Computed values

K at an Ti site in a-TiB2, mean value over the sites sampled / r2SCAN meta-GGA (remark: not checked against measurements; a learned potential made the glass; some hops differ from the host atom's; sites were chosen for an easy hop of the host's atom) / binding energy to a neighbouring Ti vacancy (positive if they attract): 0.64 eV / activation energy of the vacancy hop relative to Ti's own (barrier difference less binding): -1.64 eV
non-crystalline La2Si2O7, reaction La-O + NH3 → La-NH2 + H-O of one molecule with one La-O bond, attack at La in 7-fold O coordination, breaking a typical 2.68 Å bond to O, which has 1 Si and 3 La nearest neighbors and bond angles of 88°, 102° and 105° with that bond / transition-state theory on r2SCAN+rVV10 (remark: not checked against measurements; a learned potential made the glass; other bonds change too; may be several orders of magnitude too high; the search is unsure in glasses with a metal; rough, as the saddle's unstable mode wasn't resolved; a higher saddle may lie on the way; no tunnelling or back reaction) / log10 of the rate constant in s⁻¹ (once the molecule is beside the bond, 25 °C): 0.4
non-crystalline Ga2O3, one Ar atom, most favorable site in one cell, center to nearest glass atom 2.26 Å before insertion, shortest contact after insertion 2.68 Å for Ar–O / r2SCAN+rVV10 (remark: not checked against measurements; a learned potential made the glass; bonds of the glass change) / solution energy (from the free gas, negative if bound): 0.95 eV / zero-point correction to the solution energy: 0.03 eV
SiHN(C(CH3)(NCH3))(CH3)* → Me-amd* + SiH* on the Co/Si-terminated CoSi2(110) surface, Me-amd: N,N'-dimethylacetamidinate / harmonic transition-state theory on optB88-vdW//rev-vdW-DF2 (remark: the same calculation in rev-vdW-DF2 missed its lab check on barriers; the barrier may be too low, as DFT didn't follow the whole path; an earlier saddle may be higher) / log10 of the forward rate constant in s⁻¹ (200 °C): 8.3 / log10 of the forward rate constant in s⁻¹ (300 °C): 9.2 / log10 of the forward rate constant in s⁻¹ (400 °C): 9.9 / log10 of the backward rate constant in s⁻¹ (300 °C, per site at unit coverages): 4.7
gaseous ZnI2, name: zinc diiodide / binary-encounter-Bethe (BEB) theory on Hartree-Fock orbitals with an ωB97M-V threshold (remark: this method missed its lab check) / peak total electron-impact ionization cross section: 13.0 Å²
near-interface O vacancy complexed with 2 H atoms at Si4O5N2/Si(001), in the silicon, 0.6 Å away from interface 2 / r2SCAN meta-GGA (remark: one site in one model; this method missed its lab check) / Si-H bond length (charge state 0): 1.471 Å / harmonic Si-H stretch wavenumber (charge state 0): 2280 cm-1 / anharmonic Si-H stretch wavenumber (charge state 0): 2217 cm-1 / harmonic Si-D stretch wavenumber (charge state 0): 1641 cm-1 / anharmonic Si-D stretch wavenumber (charge state 0): 1607 cm-1
(0001) face of bare titanium, ordered monolayer of the amine C10H6F17N (R-NH2 → RNH2*, R = 1H,1H,2H,2H-perfluorodecyl), 2.25 molecules/nm², 1 per cell / rev-vdW-DF2 (remark: this kind of calculation missed its lab check; r2SCAN+rVV10's magnetism here may be an artefact; such changes were mostly too negative; without spin, though the layer may be magnetic) / change in work function on coating: -1.04 eV
Ni at the symmetric (11-24)[1-100] tilt GB in Ru (hcp), segregant areal density 1.55 nm^-2 / DFT (PBEsol) (remark: the same calculation in r2SCAN missed its lab check) / segregation energy from its most stable site in bulk Ru (negative if bound) (most stable site): -0.41 eV
H/Ge(100)-(2×1) with H-Ge-Ge-H dimers, etch step (*Ge)2GeF2 + HF(g) + HF(g) → (*Ge)GeF3 + *GeH + HF(g) (HF breaking the Ge-Ge back bond, with a second HF as the proton's relay; once the site has reacted with 1 HF), cell area 1.28 nm² / HSE06-D3(BJ)//r2SCAN+rVV10 with a ωB97M-V cluster correction (remark: r2SCAN+rVV10 missed its lab check on barriers; a lower path may exist) / activation barrier (from the adsorbed state): 2.39 eV / transition-state energy (relative to the separated reactants): 1.55 eV / reverse barrier (from the adsorbed products): 1.88 eV
clean Rh(100) surface after uptake of 7.0 I atoms/nm², 1.15 nm² supercell / r2SCAN+rVV10 (remark: from a provisional projection; its electronic state is in doubt; r2SCAN+rVV10's magnetism here may be an artefact) / mean I-Rh ICOHP (added I bonded to 4 Rh): -1.51 eV / mean I-Rh bond order ICOBI (added I bonded to 4 Rh): 0.23
thermal ALD of MoSi2 by sequential MoO2Br2, then Si2Cl6, then H2 exposures on Mo/Si-terminated tetragonal-phase MoSi2(110), doses: 10 Pa for 2 s then 100 Pa for 10 s then 100 Pa for 10 s, with 5 s purges / a mean-field microkinetic model on r2SCAN+rVV10//rev-vdW-DF2 (worse than guessing on published processes) (remark: this model missed its lab check; some by-products' volatility is assumed; no growth of MoSi2, with solid SiO2 favoured; that may be false, as this functional puts deposition too far uphill; not yet steady) / net Mo growth per cycle (300 °C): 0.089 atoms/nm² / net Si growth per cycle (300 °C): 0.18 atoms/nm²
hydroxylated monoclinic ZrO2(-111), with 4.5 bridging OH per nm², surface Zr atom (bonded to 8 O; 1.9 Å below the adsorbate-free surface's top heavy atom) beside intact adsorbed CF3COOH, coverage 0.75 per nm² / r2SCAN ΔSCF on r2SCAN+rVV10 geometries (remark: its lab check passed, but had no case like this; its calibration, in a metal, may not carry over; at best metastable, as a reacted form is lower; a bond of the surface opens; less sure for a transition metal in a compound) / core-level Zr 3d5/2 binding energy (from the vacuum level of the adsorbate-free surface, calibrated to one measured line): 186.31 eV
(111) face of bare nickel, ordered monolayer of the phosphonic acid C2H7O3P (R-PO(OH)2 → RPO3H* + ½ H2, R = ethyl), 4.81 molecules/nm², 1 per cell / rev-vdW-DF2 (remark: this kind of calculation missed its lab check; such changes were mostly too negative) / change in work function on coating: -1.29 eV
the aqueous cleavage of the Si-Si bond of SiH3-SiH3 (a cluster model of silicon) by HF, 4 further explicit waters, etchant at 1 mol/L, associative path / ωB97M-V/SMD//B3LYP-D4 (remark: this method missed its lab check; a structure keeps a stray imaginary mode) / Gibbs energy of the second transition state relative to the separated reactants (Si-Si breaks and H transfer, 25 °C): 97.9 kJ/mol
4H-SiC (No. 186), scandium–magnesium complex (ScSi–MgSi), 4H polytype, charge -1, spin 1, on the hexagonal site of Si and the quasi-cubic site of Si, about C1 symmetry, nucleus: Si with 4 C at 1.85 to 1.89 Å, 3.44 Å from the atom with the most spin / PBEsol on HSE06 geometries (remark: the ground state is unsure) / net spin on the atom (in its Voronoi cell): 0.008 electrons
α-quartz SiO2, substitutional rhenium on the silicon site (ReSi), charge 0, spin 1/2, about C2 symmetry, nucleus: Si with 4 O at 1.60 to 1.63 Å, 3.13 Å from the atom with the most spin, mean of 2 alike / r2SCAN on HSE06 geometries / net spin on the atom (in its Voronoi cell): 0.005 electrons